{"compound": "(111) tetragonal SrRh4Zn8 surface", "space_group": "I4/mmm, No. 139", "method": "r2SCAN meta-GGA", "surface formation energy [J m⁻²]": 1.3}
{"compound": "(100) orthorhombic Sr2Ni9Ge surface", "space_group": "Cmmm, No. 65", "method": "r2SCAN meta-GGA", "surface formation energy [J m⁻²]": 1.5}
{"compound": "(100) monoclinic Ca2Mg2P3 surface", "space_group": "C2/m, No. 12", "method": "r2SCAN meta-GGA", "surface formation energy [J m⁻²]": 0.8}
{"compound": "(100) normal spinel CoGa2O4 surface", "method": "r²SCAN+U+rVV10", "surface formation energy [J m⁻²]": 1.6}
{"compound": "(100) triclinic ZrBe8Sn7As12P4 surface", "space_group": "P1, No. 1", "method": "r2SCAN meta-GGA", "remark": "may be polar", "surface formation energy [J m⁻²]": 0.9}
{"compound": "(011) wurtz-kesterite Li2ZnSnSe4 surface", "method": "r2SCAN meta-GGA", "surface formation energy [J m⁻²]": 0.3}
{"compound": "CdGa2SiN4", "space_group": "I-42m", "system": "(110) surface", "method": "r2SCAN meta-GGA", "surface formation energy [J m⁻²]": 1.9}
{"compound": "(110) A15 Mo3Ir surface", "method": "r2SCAN meta-GGA", "surface formation energy [J m⁻²]": 3.0}
{"compound": "(01-2) triclinic Ti7SnO16 surface", "space_group": "P1, No. 1", "method": "r2SCAN meta-GGA", "surface formation energy [J m⁻²]": 1.1}
{"compound": "(11-20) rhombohedral Na2AgIn2 surface", "space_group": "R-3m, No. 166", "method": "r2SCAN meta-GGA", "surface formation energy [J m⁻²]": 0.3}
{"compound": "(101) triclinic Sr3Al2O6 surface", "space_group": "P1, No. 1", "method": "r2SCAN meta-GGA", "surface formation energy [J m⁻²]": 1.0}
{"compound": "(103) tetragonal CeMgGa3 surface", "space_group": "I-4m2, No. 119", "method": "r²SCAN+rVV10", "surface formation energy [J m⁻²]": 1.1}
{"compound": "pyrophanite (MnTiO3)", "space_group": "R-3", "system": "(01-12) surface", "method": "r²SCAN+U", "surface formation energy [J m⁻²]": 1.2}
{"compound": "CuAlSiTe4", "space_group": "I-4", "system": "(121) surface", "method": "r²SCAN+rVV10", "remark": "may be polar", "surface formation energy [J m⁻²]": 0.6}
{"compound": "(211) cubic La3MgO surface", "space_group": "Pm-3m, No. 221", "method": "r²SCAN+rVV10", "surface formation energy [J m⁻²]": 1.1}
{"compound": "Hg2I3Br", "space_group": "Cm", "system": "(101) surface", "method": "r²SCAN+rVV10", "surface formation energy [J m⁻²]": 0.2}
{"compound": "(110) bcc V surface", "method": "DFT (PBEsol)", "surface formation energy [J m⁻²]": 2.7, "expt.": "V (bcc, Im-3m): mean surface energy = 2.5 J/m²"}
{"compound": "(110) cubic Ba6ZrS8 surface", "space_group": "Fm-3m, No. 225", "method": "r²SCAN+rVV10", "surface formation energy [J m⁻²]": 0.8}
{"compound": "CdTi4N3", "space_group": "P63/mmc", "system": "(0001) surface", "method": "r2SCAN meta-GGA", "surface formation energy [J m⁻²]": 1.6}
{"compound": "(110) cubic PtIn6Ga2O8 surface", "space_group": "Fm-3m, No. 225", "method": "r2SCAN meta-GGA", "surface formation energy [J m⁻²]": 0.9}
{"compound": "(100) tetragonal MgCd3S4 surface", "space_group": "P-4m2, No. 115", "method": "r2SCAN meta-GGA", "surface formation energy [J m⁻²]": 0.5}
{"compound": "(112) tetragonal BaCuSeF surface", "space_group": "P4/nmm, No. 129", "method": "r2SCAN meta-GGA", "surface formation energy [J m⁻²]": 0.5}
{"compound": "(11-1) monoclinic Ca3CoMnO6 surface", "space_group": "C2/c, No. 15", "method": "r²SCAN+U+rVV10", "surface formation energy [J m⁻²]": 1.4}
{"compound": "(11-1) monoclinic TlNbO4 surface", "space_group": "P2/c, No. 13", "method": "r2SCAN meta-GGA", "surface formation energy [J m⁻²]": 0.8}
{"compound": "(012) orthorhombic Ag3Sb surface", "space_group": "Pmmn, No. 59", "method": "r2SCAN meta-GGA", "surface formation energy [J m⁻²]": 0.6}
{"compound": "(010) monoclinic In15AlSb16 surface", "space_group": "Cm, No. 8", "method": "r2SCAN meta-GGA", "surface formation energy [J m⁻²]": 0.4}
{"compound": "(210) orthorhombic Mo2IrB2 surface", "space_group": "Pnnm, No. 58", "method": "DFT (PBEsol)", "surface formation energy [J m⁻²]": 3.3}
{"compound": "cubic perovskite SrFeO3", "space_group": "Pm-3m", "system": "(211) surface", "method": "r2SCAN meta-GGA", "surface formation energy [J m⁻²]": 1.1}
{"compound": "(110) cubic Dy3Sb5O12 surface", "space_group": "I-43m, No. 217", "method": "r2SCAN meta-GGA", "remark": "may be polar", "surface formation energy [J m⁻²]": 1.1}
{"compound": "Sr3(BO3)2", "space_group": "R-3c", "system": "(01-15) surface", "method": "r²SCAN+rVV10", "surface formation energy [J m⁻²]": 1.0}
{"compound": "(121) orthorhombic LiLaPd2 surface", "space_group": "Pmmn, No. 59", "method": "r2SCAN meta-GGA", "surface formation energy [J m⁻²]": 0.9}
{"compound": "TaBe", "space_group": "Cmcm", "system": "(100) surface", "method": "DFT (PBEsol)", "surface formation energy [J m⁻²]": 3.0}